Calculated properties

PBE gives Sr2PtBi (Cmcm) a density of 7.37 g/cm³, an energy above competing phases of 161 meV/atom, a cohesive energy of 3.54 eV/atom and a states at Fermi level of 0.54 per eV per atom.
PBE gives trigonal Mo₂GdCsO₈ (P3̄m1) a formation energy of -2.47 eV per atom.
HSEsol predicts that cubic NbLi₃SeS₃ (I4̄3m) has a theoretical least direct gap of 1.88 eV, a density of 3.48 g/cm³ and an energy above competing phases of 57 meV/atom.
PBE gives WO2Cl2 (Fmm2) a density of 3.98 g/cm³, an energy above competing phases of -29 meV/atom and a cohesive energy of 5.15 eV/atom. Experiment gives WO2Cl2 (orthorhombic) a density of 4.67 g/cm³ (298 K).
r2SCAN predicts that CsCl-type MgSc has a largest atomic moment of 0.13 μB and a size of the spin polarisation at Fermi level of 1 %.
PBE gives NaMoF4 (P2/c) a volume of 13.4 Å³ per atom.
HSE06 gives monoclinic AuNaS₂ (C2/m) a net magnetic moment of 0.00 μB per atom.
DFT (HSE06) gives monoclinic MnCdO₂ (C2/m) (start: HSE06) a band gap of the HSE06 run from which G0W0 starts of 1.14 eV.
r2SCAN+U gives rhombohedral CoCaF₆ (R3̄) a formation energy of -2.70 eV per atom.
r2SCAN+rVV10 gives monoclinic In₃BiTe₆ (Pm) a volume of 35.3 Å³ per atom.
r2SCAN+rVV10 predicts that triclinic MgSiF₆·2H₂O (P1̄) has a theoretical excess of a free layer's least direct gap over its band gap of 0.07 eV, a depth of a free layer's highest filled level below the vacuum's of 8.76 eV, a step in the vacuum level across a free layer of 0.00 eV, a theoretical excess of a free layer's band gap over the crystal's of 0.89 eV and a net moment of a free layer of 0 μB per nm².
PBE gives Li8SnAs (P-3m1) a density of 2.39 g/cm³, a cohesive energy of 2.35 eV/atom and a states at Fermi level of 0.17 per eV per atom.
PBE gives Ba2CaIrO6 (Fm-3m) a bulk modulus of 111 GPa.
r2SCAN+rVV10 predicts that trigonal Si₄BC₄S (P3m1) has a lowest optical vibration at Γ of 53 cm⁻¹ and a highest vibration at Γ, without the longitudinal shift of 1084 cm⁻¹.
r2SCAN predicts that monoclinic YLuRb₂O₄ (P2/m) has a density of 6.22 g/cm³, an energy above competing phases of 4 meV/atom and a cohesive energy of 5.61 eV/atom.
r2SCAN gives hexagonal MnRb₄Se₃ (P6₃/mmc) a formation energy of -1.14 eV per atom.